Simulation summary

r²SCAN gives a Zn atom (with a share of the trapped electrons; neighbours O at 1.96, 2.01 and 2.16 Å; nearest metal Ga at 2.61 Å; 1.9 Å from the defect) at an O vacancy holding one H (charge -1; as H on metal; the missing O was bonded to 1 Ga and 3 Zn; nearest metals Ga at 1.7 Å, Zn at 1.9 Å, Zn at 2.1 Å, Zn at 2.3 Å and Ga at 3.5 Å) in amorphous gallium zinc oxide with an atomic Ga:Zn ratio of 1:2 (remark: such values missed their lab check; a learned potential made the glass; metals trap two of the electrons, and in HSE06 such forms are almost never as stable as charge +1) a C_Q(⁶⁷Zn) of 18.6 MHz and an electric field gradient asymmetry parameter of 0.50.
binary-encounter-Bethe (BEB) theory on G0W0 levels//ωB97X-D3(BJ) predicts that gaseous SiClBr2I (name: dibromochloroiodosilane) (remark: not checked against measurements) has an electron kinetic energy at the ionisation cross-section peak (E$_{peak}$) of 60 eV.
binary-encounter-Bethe (BEB) theory on G0W0 levels//ωB97X-D3(BJ) predicts that gaseous LaCl2(NHtBu) (name: (tert-butylamido)dichlorolanthanum) (remark: not checked against measurements) has a Maxwellian electron-impact ionization rate coefficient at T$_e$ = 2 eV of 7.8e-16 m³/s, a Maxwellian electron-impact ionization rate coefficient at T$_e$ = 3 eV of 6.3e-15 m³/s, a Maxwellian electron-impact ionization rate coefficient at T$_e$ = 5 eV of 4e-14 m³/s and a Maxwellian electron-impact ionization rate coefficient at T$_e$ = 10 eV of 2e-13 m³/s.
RPBE on rescaled r2SCAN geometries predicts that an I$_{i}$ center in cubic Mo (#229) (lowest-energy site, I coordinated by 9 Mo, host Mo pushed off lattice sites, relative to I2 gas) (remark: not checked against measurements; the small cell strains the interstitial, raising its energy) has a dissolution energy neglecting zero-point vibrations of 10.65 eV and an energy of solution corrected for zero-point vibrations using r2SCAN frequencies of 10.68 eV.
HISS + transition-state theory with r2SCAN prefactors gives H interstitial in amorphous In-Ge-O (In:Ge = 5:1) (realization no. 1 of the 155-atom cell) (remark: a learned potential made the glass; the activation energy is too high, to judge by measurements on In-Ga-Zn oxides) an activation energy of diffusion for the defect in the +1 charge state, 100–400 °C of 0.83 eV and a base-10 logarithm of the diffusivity prefactor D$_0$ in cm²/s in the +1 charge state, 100–400 °C of -2.1.
r2SCAN+rVV10 predicts that Mo(CO)6 adsorbed on bare rutile SnO2(110) (coverage 0.78 per nm², intact) (remark: not checked against measurements; depends on the slab's thickness) has an E$_{ad}$ (negative values indicate attraction to the surface) of -1.15 eV.
r2SCAN on r2SCAN+rVV10 geometries predicts that the reaction Si-O + HBr → Si-Br + H-O of one molecule with one Si-O bond in amorphous Si$_{40}$O$_{70}$ (SiOₓ, x = 1.75) (lowest obtained in a survey of bonds of the same type) (remark: barely checked against measurements; the glass is a bond-switching model; probably about 0.2 eV too low, to judge by coupled cluster on molecules) has a transition state energy E$_{TS}$ (referenced to the free gas and pristine glass) of 0.63 eV.
LDA on r2SCAN+rVV10 geometries gives a shorted capacitor of polar (Pca21) Hf0.5Zr0.5O2 (001) between W(110) electrodes (8 cation planes thick, ordered alloy, bcc W strained to fit the film, abrupt single-domain model, polarization counted from cubic fluorite, with Ta in place of the metal of the electrode's first plane at its top interface, at the bottom electrode) (remark: the same calculation in r2SCAN+rVV10 missed its lab check; includes any change in the interface's bonding) a switching-induced shift of the electron injection barrier (P away from minus toward the electrode) of -0.48 eV.
HISS predicts that Zr on Cd's site in zinc-blende CdTe (F-43m) (net spin 0 μB at charge +2 and 1 μB at charge +1) (remark: such values missed their lab check) has a relaxation energy in charge state +2, from the equilibrium geometry of charge state +1 of 0.29 eV, a S$_{HR}$ in charge state +2, from the geometry of charge state +1 of 20, an accepting-mode phonon energy ħΩ for charge state +2, along the +2/+1 configuration coordinate of 14 meV, a relaxation energy in charge state +1, from the equilibrium geometry of charge state +2 of 0.30 eV, a S$_{HR}$ in charge state +1, from the geometry of charge state +2 of 20 and an accepting-mode phonon energy ħΩ for charge state +1, along the +2/+1 configuration coordinate of 15 meV.
harmonic transition-state theory on RPBE//rev-vdW-DF2 predicts that the dissociation of adsorbed N$_2$H$_4$ into 2 adsorbed NH$_2$ on Rh(211) with 9.4 preadsorbed NH per nm² (cell cross-section 1.07 nm^2) (remark: the barrier may be too high, as the path starts above the reactants' lowest state; the layer rearranges into a higher form than its reference, and a lower one may exist) has a log10(k$_1$/s⁻¹), forward step, T = 200 °C of 1.4, a log10(k$_1$/s⁻¹), forward step, T = 300 °C of 3.3, a log10(k$_1$/s⁻¹), forward step, T = 400 °C of 4.7 and a log₁₀(k_−1/s⁻¹), reverse step, per site with θ = 1 for each reacting adsorbate, T = 300 °C of -4.4.
GGA-PBEsol predicts that diffusion of the interstitial O along the coincidence interface of RuAl(110) with Ti-terminated TiN(111) (13:21 surface unit cells, twist angle 11.3°, in-plane strain in TiN of 1.7% and -1.2%) (remark: the same calculation in r2SCAN missed its lab check; an idealized interface) has a segregation energy referenced to the identical defect in bulk RuAl (negative values favor segregation) of -2.33 eV.
optB86b-vdW on r2SCAN geometries gives vacancy-mediated Ca diffusion in hexagonal MoC (#187) (substitutional on the Mo site, paired with V_Mo) (remark: not checked against measurements; activation energies built on it missed their lab check) a migration energy in the (001) plane of 3.95 eV, an upper limit on the migration energy for diffusion in all three dimensions of 4.05 eV and a highest saddle-point energy for solute jumps, relative to the most stable solute–vacancy pair of 1.25 eV.
r²SCAN gives the 13 O atoms (those within 4 Å of the defect) at an O vacancy (charge +2; the missing O was bonded to 3 In; nearest metals In at 2.2 Å, In at 2.4 Å, In at 2.7 Å, Zn at 2.9 Å and In at 3.4 Å) in amorphous indium zinc oxide with an atomic In:Zn ratio of 5:1 (remark: not checked against measurements; a learned potential made the glass; without the cell's charged background, about 0.2 eV higher per unit of positive charge) a mean O 1s binding energy shift in the initial-state approximation, relative to the same atoms without the defect of 0.25 eV.
r2SCAN+rVV10 gives the etch step (*Ge)2GeCl2 + Cl(g) → (*Ge)GeCl3 + *Ge• (Cl• breaking the Ge-Ge back bond; once the site has reacted with 1 HCl) on Ge(111) with a full layer of H, one on each top Ge atom (1.25 nm^2 surface supercell) (remark: not checked against measurements; its electronic state is in doubt; without the halogen atom's spin-orbit coupling) a ΔE from the separated reactants to the product of -1.73 eV.
DD-PBE0 on HSE06 geometries predicts that F on C's site next to vanadium (V, which isn't a vacancy) on Si's site in 4H-SiC (P63mc) (4H polytype, charge +2, spin 1, on the hexagonal site of C and the quasi-cubic site of Si, about C1 symmetry, nucleus: C with 3 Si at 1.85 to 1.86 Å and 1 V at 1.99 Å, 1.99 Å from the atom with the most spin) has an isotropic ¹³C hyperfine coupling constant of -13.7 MHz, a ¹³C anisotropic hyperfine parameter b (A∥ = a + 2b) of 0.23 MHz and a spin-up minus spin-down electron count in the atom's Voronoi cell of -0.013 electrons.
one-shot HSE06 on r2SCAN+rVV10 orbitals and geometries predicts that a vacuum-separated HfO$_2$ (100) slab containing 6 cation planes and constructed from the antipolar orthorhombic structure (space group Pbca) (indices based on a 10.0 × 5.2 × 5.0 Å unit cell, -3% in-plane biaxial strain, no adsorbates) (remark: this method missed its lab check; it may have no barrier to the lower form; only metastable; the k-mesh can miss a band edge) has an ionisation potential from the bulk valence band maximum at the higher-vacuum-level face of 9.09 eV and a bulk-referenced ionization potential on the side with the lower vacuum level of 9.04 eV.
LAK on r2SCAN geometries gives an O atom (bonded to 2 In and 2 Zn; 3.77 Å from the defect) at an O vacancy (charge +2; the missing O was bonded to 1 In and 3 Zn; nearest metals Zn at 1.8 Å, Zn at 2.0 Å, Zn at 2.2 Å, In at 2.4 Å and Ga at 3.5 Å) in amorphous indium gallium zinc oxide with an atomic ratio of In:Ga:Zn = 1:1:4 (remark: such values missed their lab check; a learned potential made the glass) a C_Q(¹⁷O) of 2.35 MHz.
rev-vdW-DF2 gives the Nb_5 cluster on a 1T-HfS$_2$ monolayer (lowest-energy structure found, unreacted with the surface) (remark: the same calculation in r2SCAN+rVV10 missed its lab check; the program warned about an electronic state) a per-atom atomisation energy of the adsorbed cluster into gas-phase atoms, leaving the clean slab of 5.56 eV.
LAK on r2SCAN geometries predicts that an O atom (bonded to 2 In and 2 Ga; 3.35 Å from the defect) at an O vacancy holding one H (charge -1; as H on metal; the missing O was bonded to 2 In and 2 Ga; nearest metals Ga at 2.3 Å, In at 2.3 Å, Ga at 2.5 Å, In at 2.7 Å and Ga at 2.8 Å) in amorphous In-Ga oxide (In:Ga = 1:1) (remark: such values missed their lab check; a learned potential made the glass; it may ionize in a larger cell; metals trap two of the electrons, and in HSE06 such forms are almost never as stable as charge +1) has a C_Q(¹⁷O) of -3.38 MHz.
r2SCAN with a full core hole predicts that a random O atom in amorphous indium gallium zinc oxide with an atomic ratio of In:Ga:Zn = 1:4:1 (defects: none) (remark: such values missed their lab check; a learned potential made the glass) has a photon energy at which the O K-edge absorption cross-section rises to 0.25 Mb (mean of 64 sites, 1 eV broadening, calibrated on the experimental ZnO peak) of 532.48 eV, a lowest O K-edge XAS onset energy among 64 sites (at a cross section of 0.25 Mb, broadened by 1 eV, aligned to the experimental ZnO peak) of 531.39 eV, a highest O K-edge XAS onset energy among 64 sites (at a cross section of 0.25 Mb, broadened by 1 eV, aligned to the experimental ZnO peak) of 533.22 eV, a 1σ(E$_{onset}$) for O K-edge absorption over 64 sites of 0.40 eV, a photon energy at which the O K-edge cross-section first reaches 0.25 Mb, averaged over the 12 sites bonded to 2 Ga and 1 Zn (1 eV broadening, calibrated to the measured ZnO peak) of 532.56 eV and an onset energy E$_{onset}$ of the O K absorption edge at 0.25 Mb (average of the 14 sites with a first coordination shell of 3 Ga, 1 eV broadening, calibrated against the measured ZnO peak) of 532.71 eV.
HSE predicts that a Cu$_{Ge}$ center in cristobalite-like GeSe$_2$ (#122) (remark: less sure for a partly filled d or f shell; a charge may not be stable; the host's gap may be too narrow; this method missed its lab check) has a (3+/+) defect level above the top of the valence band of 0.28 eV, a (3+/+) defect level below the bottom of the conduction band of 2.16 eV, a (2−/3−) defect level above the top of the valence band of 2.30 eV and a (2−/3−) defect level below the bottom of the conduction band of 0.14 eV.
r2SCAN+rVV10 gives the W(CO)$_6$/In$_{0.5}$Ga$_{0.5}$As(110) adsorption system with a bare substrate (molecularly adsorbed at 0.69 per nm²) (remark: the alloy is an ordered stand-in) a length of the shortest adsorbate-to-surface O-In bond of 2.74 Å, a maximum change in W–C bond length upon adsorption of -0.023 Å and a maximum change in C–O bond length upon adsorption of 0.010 Å.
HSE06 on r2SCAN geometries gives a Ga atom (neighbours O at 1.84, 1.85 and 1.87 Å; nearest metal In at 2.89 Å; 1.88 Å from the defect) with the most spin in its sphere at an O vacancy with one H 3.4 Å away (charge 0; as H on metal; the missing O was bonded to 2 In and 2 Ga; the metals nearest to the vacant site are Ga at 1.9 Å, In at 2.0 Å, Zn at 2.2 Å, Ga at 2.9 Å and Zn at 3.7 Å) in amorphous In-Ga-Zn oxide (In:Ga:Zn = 3:2:1) (remark: a learned potential made the glass; this form is never the stable one in HSE06) an integrated s spin density within the atom's PAW sphere of 0.072 electrons, a p-orbital spin population in the atom's PAW sphere of 0.078 electrons and a d-projected spin population within the atomic PAW sphere of 0.015 electrons.
r2SCAN+rVV10 predicts that one N2 molecule on free-standing monolayer h-BN with a triangular 16-atom hole (ten B and six N) whose 12 rim atoms are replaced by O (the relaxed defect's two sides differ, and one is called the upper) (remark: r2SCAN+rVV10 missed its lab check on the few such cases measured) has an adsorption energy (in its physisorption well on the way in from above, negative if bound) of -0.116 eV.
PBE0-D3(BJ) on r2SCAN+rVV10 geometries predicts that the reaction Si-N + HCl → Si-Cl + H-N of one molecule with one Si-N bond in Hf$_2$Si$_2$O$_5$N$_2$ glass (one site chosen for a low TS energy: bond length 1.75 Å, Si under attack bound to 2 O and 2 N, departing N bound to 3 Si at 110° and 120° from the bond) (remark: a learned potential made the glass; the attacked bond doesn't fully break; a higher saddle may lie on the way) has a computed gamma-point energy gap of the simulation cell at the TS geometry of 4.95 eV.
r²SCAN gives an In atom (with a share of the trapped electrons; neighbours O at 2.16, 2.24, 2.26 and 2.27 Å; nearest metal In at 2.87 Å; 1.71 Å from the defect) at an O vacancy with one H 2.6 Å away (charge -1; as H on metal; the missing O was bonded to 3 In; the metals nearest to the vacant site are In at 1.7 Å, In at 1.8 Å, In at 2.3 Å, In at 3.1 Å and Ga at 3.4 Å) in amorphous indium gallium zinc oxide with an atomic ratio of In:Ga:Zn = 2:1:1 (remark: a learned potential made the glass; it may ionize in a larger cell; metals trap two of the electrons, and in HSE06 such forms are almost never as stable as charge +1) a s-electron gain inside the atomic sphere vs. the same atom with no defect of 0.14.
PBE0-D3(BJ)//ωB97X-D3(BJ) predicts that the gas-phase ligand exchange SnCl2 + Al(N(CH3)2)3 → Sn(N(CH3)2)Cl + Al(N(CH3)2)2Cl (remark: not checked against measurements) has a Δ$_r$H(298 K) of -10.8 kJ/mol.
RPBE on r2SCAN geometries gives Hf on Ta's site in amorphous Cu50Ta50 (mean over sites) (remark: not checked against measurements; a learned potential made the glass; only 2 sites gave a value) a substitutional defect formation energy (bulk Hf and bulk Ta reservoirs) of -0.05 eV.
r2SCAN+rVV10 gives the reaction H* + H* → H2(g) (recombinative desorption) at two neighbouring top atoms (In-H and In-H) on InN(0001) surface with hydrogen adatoms (75% H coverage of the top-layer atoms, lateral cell area 1.30 nm²) (remark: this method missed its lab check on barriers) an E$_{act}$ of 1.25 eV.
HSE predicts that the F$_{O}$-H$_{i}$ complex in sapphire (Al$_2$O$_3$) (net magnetization 1 μB (q = -1), 0 μB (q = -2), metastable geometry for q = -1) (remark: one charge is never the lowest (negative U); it has rearranged away from the named sites) has a generalised configuration coordinate offset ΔQ between the -1 and -2 charge states of 3.32 amu^½ Å and a largest atomic displacement between the -1 and -2 charge states of 0.45 Å.
PBEsol on r2SCAN geometries predicts that an Ag atom inserted into amorphous Ta$_2$O$_5$ (E$_F$ at midgap) (remark: not checked against measurements; a learned potential made the glass) has a most stable charge state of 1 e.
PBEsol + non-self-consistent spin-orbit coupling on rescaled r2SCAN geometries gives a freestanding 1.89-nm-thick (001)-oriented thin film of tetragonal Pt$_2$Si (#139) (13-layer slab, Si-terminated on both sides) a N(E$_F$) of 0.435 states/(eV atom).